Task: estimate the MACE-MPA-0 (machine-learned potential) result for VFe$_{2}$N$_{3}$ (P3m1).
Answer: formation energy from the elements -0.37 eV per atom

Task: estimate the PBEsol+D3 result for Zn on the In site (3-fold site) in In$_{2}$CTe (R3m) (Zn doping level: 12.5%).
Answer: mean density of states in a window of roughly ±0.4 eV centred on E$_{F}$ 0.181 states/eV per atom

Q: What does HSEsol give for the (11-20) surface of Cu2InAlO4 (P-3m1) (7.8 Å film)?
A: The valence band maximum below the vacuum level is 5.53 eV.

Task: estimate the GGA-PBEsol result for the (001) face of Ti$_{2}$FeS$_{2}$Se$_{2}$ (C2/m) (d$_{slab}$ = 10.5 Å) (remark: doubtful).
Answer: electron work function 4.81 eV